First-principles data

[HSE12s] Sn2CdI6 (space group C2/m), two-dimensional crystal, 2 layers: ionization potential = 6.2 eV
[LDA] Tl3Cd2I7 (space group Pbam), (010) surface, 22.1 Å film: ionization potential = 5.7 eV
[r2SCAN+D4] magnesium boronitride (space group P63/m), (0001) facet, 6.7 Å film: ionization potential = 5.0 eV
[MGGAC] Hg4MgSeTe4 (space group Imm2), (100) facet, 9.1 Å film: ionization potential = 5.6 eV
[HSE] Cs3BAs2 (space group C2/c), (110) facet, 13.5 Å film: ionization potential = 2.8 eV
[HSE] C3NH5Br, I_Br defect in a sheet, 25% I (remark: doubtful): ionization potential = 7.2 eV
[r2SCAN+SOC] KGeF3 (space group P21/m), (100) facet, 13.5 Å film: ionization potential = 5.4 eV
[r2SCAN+rVV10] PdMnO4, N_O defect (next to 2 Mn and 1 Pd) in a sheet, 1 in 24 (remark: not the ground state; doubtful): ionization potential = 8.0 eV
[r2SCAN+SOC] CaBaGe (space group Pnma), (100) facet, 17.0 Å film: ionization potential = 3.7 eV
[HSE] Hg4CdS2Se3 (space group I-4m2), (100) facet, 6.4 Å film: ionization potential = 5.8 eV
[HSE] Cd2RbCsP2 (space group P-3m1), (11-20) facet, 11.0 Å film: ionization potential = 3.9 eV
[LDA] ZnSr2Sb2 (space group Cmc21), (100) facet, 9.2 Å film: ionization potential = 3.9 eV